According to B3LYP-D4/C-PCM with no outer waters, [In(C10H8N2)(H2O)4]³⁺ in aqueous solution (octahedral, singlet, ligand bound by 2 ring N; ligand, in any protonation state: 2,2′-bipyridine) has a length of the O–H bond to the most positive H atom of 0.974 Å, a zero-point energy of 683.8 kJ/mol and an In coordination number of 6.
According to B3LYP-D4/C-PCM with no outer waters, [Co(NH3)2(H2O)4]³⁺ in aqueous solution (octahedral, singlet) has a length of the O–H bond to the most positive H atom of 0.976 Å, a zero-point energy of 490.5 kJ/mol and a Co coordination number of 6.
At the B3LYP-D4/C-PCM with no outer waters level, the aqueous [Zr(C2H4NO2)(OH)4]⁻ ion (distorted octahedral, singlet, ligand bound by 1 amine N and 1 carboxyl O; ligand, in any protonation state: glycinate) shows a length of the O–H bond to the most positive H atom of 0.967 Å, a zero-point energy of 307.5 kJ/mol and a Zr coordination number of 6.
According to B3LYP-D4/C-PCM with no outer waters, [Ni(C3H5NO2S)(H2O)3] in aqueous solution (octahedral, triplet, ligand bound by 1 amine N, 1 carboxyl O and 1 thiol S; ligand, in any protonation state: L-cysteinate) has a length of the O–H bond to the most positive H atom of 0.971 Å, a zero-point energy of 426.8 kJ/mol and a Ni coordination number of 6.
At the B3LYP-D4/C-PCM with no outer waters level, the aqueous [OsO4(OH)]⁻ ion (trigonal bipyramidal, singlet) shows a length of the O–H bond to the most positive H atom of 0.969 Å, a zero-point energy of 66.3 kJ/mol and an Os coordination number of 5.
According to B3LYP-D4/C-PCM with no outer waters, the aqueous [FeCl3(H2O)2]⁻ ion (trigonal bipyramidal, quintet) has a length of the O–H bond to the most positive H atom of 0.972 Å, a zero-point energy of 132.9 kJ/mol and a Fe coordination number of 5.
According to B3LYP-D4/C-PCM with no outer waters, [Cr(C2O4)(H2O)4]⁺ in aqueous solution (octahedral, quartet, ligand bound by 2 carboxyl O; ligand, in any protonation state: oxalate) has a length of the O–H bond to the most positive H atom of 0.973 Å, a zero-point energy of 336.5 kJ/mol and a Cr coordination number of 6.
According to B3LYP-D4/C-PCM with no outer waters, [WOF5(OH)]²⁻(aq) (pentagonal bipyramidal, singlet) has a length of the O–H bond to the most positive H atom of 0.969 Å, a zero-point energy of 71.5 kJ/mol and a W coordination number of 7.
According to B3LYP-D4/C-PCM with no outer waters, [Hf(C2H3O2)(OH)(H2O)4]2+ (solvent: water) (pentagonal bipyramidal, singlet, ligand bound by 2 carboxyl O; ligand, in any protonation state: acetate) has a length of the O–H bond to the most positive H atom of 0.973 Å, a zero-point energy of 420.0 kJ/mol and a Hf coordination number of 7.
According to B3LYP-D4/C-PCM with no outer waters, aqueous [ScCl2(H2O)5]⁺ (pentagonal bipyramidal, singlet) has a length of the O–H bond to the most positive H atom of 0.971 Å, a zero-point energy of 328.8 kJ/mol and a Sc coordination number of 7.
At the B3LYP-D4/C-PCM with no outer waters level, [Ni(C2H4NO2)2(H2O)2] in aqueous solution (octahedral, triplet, ligand bound by 2 amine N and 2 carboxyl O; ligand, in any protonation state: glycinate) shows a length of the O–H bond to the most positive H atom of 0.971 Å, a zero-point energy of 497.7 kJ/mol and a Ni coordination number of 6.
At the B3LYP-D4/C-PCM with no outer waters level, [Co(C2H7NO)(H2O)4]2+ (solvent: water) (octahedral, quartet, ligand bound by 1 alcohol OH and 1 amine N, protonated at coordinated alcohol O; ligand, in any protonation state: ethanolamine) shows a length of the O–H bond to the most positive H atom of 0.971 Å, a zero-point energy of 523.2 kJ/mol and a Co coordination number of 6.
According to B3LYP-D4/C-PCM with no outer waters, H2CO3 in aqueous solution (singlet, protonated at O ×2; ligand, in any protonation state: carbonate) has a length of the O–H bond to the most positive H atom of 0.975 Å and a zero-point energy of 100.4 kJ/mol.
At the B3LYP-D4/C-PCM with no outer waters level, aqueous [In(C8H5O4)(OH)(H2O)4]⁺ (octahedral, singlet, ligand bound by 1 carboxyl O, protonated at carboxyl O; ligand, in any protonation state: phthalate) shows a length of the O–H bond to the most positive H atom of 0.973 Å, a zero-point energy of 610.4 kJ/mol and an In coordination number of 6.
According to B3LYP-D4/C-PCM with no outer waters, [Hf(NCS)(OH)3(H2O)2] in aqueous solution (distorted octahedral, singlet, ligand bound by 1 N; ligand, in any protonation state: thiocyanate) has a length of the O–H bond to the most positive H atom of 0.971 Å, a zero-point energy of 244.7 kJ/mol and a Hf coordination number of 6.
At the B3LYP-D4/C-PCM with no outer waters level, aqueous [MoO2(C6H4O2)(OH)(H2O)]⁻ (distorted octahedral, singlet, ligand bound by 2 phenolic O; ligand, in any protonation state: catecholate) shows a length of the O–H bond to the most positive H atom of 0.970 Å, a zero-point energy of 341.0 kJ/mol and a Mo coordination number of 6.
According to B3LYP-D4/C-PCM with no outer waters, [CoCl3(OH)]²⁻(aq) (tetrahedral, quartet) has a length of the O–H bond to the most positive H atom of 0.969 Å, a zero-point energy of 38.4 kJ/mol and a Co coordination number of 4.
According to B3LYP-D4/C-PCM with no outer waters, [RuF2(OH)4]²⁻(aq) (octahedral, triplet) has a length of the O–H bond to the most positive H atom of 0.970 Å, a zero-point energy of 147.3 kJ/mol and a Ru coordination number of 6.
According to B3LYP-D4/C-PCM with no outer waters, aqueous [Cu(C2H3N3)(H2O)2]⁺ (distorted T-shaped, singlet, ligand bound by 1 ring N, protonated at ring N; ligand, in any protonation state: 1,2,4-triazole) has a length of the O–H bond to the most positive H atom of 0.971 Å, a zero-point energy of 288.2 kJ/mol and a Cu coordination number of 3.
At the B3LYP-D4/C-PCM with no outer waters level, the aqueous [Y(OH)4(H2O)2]⁻ ion (distorted octahedral, singlet) shows a length of the O–H bond to the most positive H atom of 0.969 Å, a zero-point energy of 243.0 kJ/mol and an Y coordination number of 6.
At the B3LYP-D4/C-PCM with no outer waters level, aqueous [Cu(CHO2)(H2O)5]⁺ (octahedral, doublet, ligand bound by 1 carboxyl O; ligand, in any protonation state: formate) shows a length of the O–H bond to the most positive H atom of 0.972 Å, a zero-point energy of 380.2 kJ/mol and a Cu coordination number of 6.
At the B3LYP-D4/C-PCM with no outer waters level, [Ga(C4H5NO2)(OH)(H2O)4]2+ (solvent: water) (octahedral, singlet, ligand bound by 1 carbonyl O, protonated at amide N; ligand, in any protonation state: succinimidate) shows a length of the O–H bond to the most positive H atom of 0.973 Å, a zero-point energy of 542.8 kJ/mol and a Ga coordination number of 6.
According to B3LYP-D4/C-PCM with no outer waters, [Cu(C3H4N2)(H2O)5]2+ (solvent: water) (octahedral, doublet, ligand bound by 1 ring N, protonated at ring N; ligand, in any protonation state: pyrazole) has a length of the O–H bond to the most positive H atom of 0.973 Å, a zero-point energy of 512.1 kJ/mol and a Cu coordination number of 6.
According to B3LYP-D4/C-PCM with no outer waters, [WO2(C3H3O4)(OH)(H2O)] in aqueous solution (distorted octahedral, singlet, ligand bound by 2 carboxyl O, protonated at carboxyl O; ligand, in any protonation state: malonate) has a length of the O–H bond to the most positive H atom of 0.979 Å, a zero-point energy of 290.8 kJ/mol and a W coordination number of 6.